Computed values

Calculations on an ordered alloy with Hf substituting for 1 of 16 Ru atoms in Ru (P63/mmc, hexagonal) (neutral Ru15Hf supercell, space group P-6m2) with r²SCAN (remark: good to about 1 Å³) yield a volume change per Hf atom (from the pure host) of 6.1 Å³.